Simulation summary

[PBEsol] Pt2NiAg in P4/mmm: volume = 14.3 Å³ per atom
[HSE06] Ga5P4As in I-4m2: volume = 20.8 Å³ per atom